{"compound": "SnMgSi2O7", "space_group": "C2", "system": "[001], [010] shear strain component = +3.38%", "method": "PBE", "energy relative to the unstrained cell [meV/atom]": 4.049, "shear stress [GPa]": 3.296}
{"compound": "B1 HfN", "method": "LDA", "density of states within about 0.2 eV of the Fermi level [states/eV per atom]": 0.312, "mean Fermi velocity [10⁵ m/s]": 10.72}
{"compound": "Sc4GaN5", "space_group": "I4/m", "method": "PBEsol", "static permittivity": 65}
{"compound": "SnSc2PbO6", "space_group": "P4/mmm", "method": "PBEsol", "density [g/cm³]": 6.517, "mean distance to the nearest neighbour [Å]": 2.160, "lattice constant a [Å]": 4.014, "lattice constant c [Å]": 8.093, "mean distance from the Sc site to its 6 nearest neighbours [Å]": 2.026}
{"compound": "BaC2", "space_group": "P6/mmm", "method": "PET-MAD-S 1.6 (machine-learned potential)", "volume [Å³ per atom]": 12}
{"compound": "W2VTiN2", "space_group": "C222_1", "system": "-3% biaxial strain in (001), no Poisson relaxation", "method": "PET-OMat-S (machine-learned potential)", "energy relative to the unstrained cell [meV/atom]": 36.27, "mean in-plane stress, positive in tension [GPa]": -18.16}
{"compound": "Ta3Nb3As2P4", "space_group": "Cm", "system": "-2% biaxial strain in the (001) plane", "method": "PBE", "longest distance from P to its first shell of neighbours [Å]": 2.567, "strain normal to the (001) plane [%]": 1.822}
{"compound": "Co3Ti3Ge2Si", "space_group": "P-6", "system": "+1.2% [1-100] uniaxial strain", "method": "LDA", "calculated band gap [eV]": 0.0}
{"compound": "Zn2MgO3", "space_group": "P3m1", "system": "+3% equibiaxial strain in (10-10)", "method": "LDA", "energy relative to the unstrained cell [meV/atom]": 11.48, "mean in-plane stress, positive in tension [GPa]": 5.386}
{"compound": "Re2Se2STe", "system": "atomically thin sheet", "method": "rSCAN", "remark": "doubtful", "work function [eV]": 4.1}
{"compound": "Al2CuB6", "space_group": "R-3m", "method": "MACE-MPA-0 (machine-learned potential)", "lowest optical phonon at the zone centre (negative if imaginary) [cm⁻¹]": 57.04}
{"compound": "Mn3Co3Sn2", "space_group": "Amm2", "system": "-1% biaxial strain in the (001) plane", "method": "PBE", "lattice constant a [Å]": 4.282, "lattice constant b [Å]": 5.479, "lattice constant c [Å]": 9.330, "density [g/cm³]": 8.785, "mean distance to the nearest neighbour [Å]": 2.531, "shortest distance from Co to its first shell of neighbours [Å]": 2.454}
{"compound": "InAg", "space_group": "C2/m", "method": "PBEsol", "remark": "without LO-TO splitting", "top optical phonon [cm⁻¹]": 161}
{"compound": "Sc5AlN6", "space_group": "C2/m", "method": "PBEsol", "remark": "doubtful: it includes the strain energy of another functional's geometry", "energy of formation [eV per atom]": -1.9}
{"compound": "Zn8PdV3", "space_group": "P4/mmm", "method": "MACE-MPA-0 (machine-learned potential)", "remark": "not the ground state", "elastic constant C44 [GPa]": 86.13}
{"compound": "Mo4S4Se3Te", "space_group": "P3m1", "system": "+2.25% biaxial strain in the (0001) plane", "method": "PBE+D3(BJ)", "energy relative to the unstrained cell [meV/atom]": 13.01, "mean in-plane stress, positive in tension [GPa]": 4.906}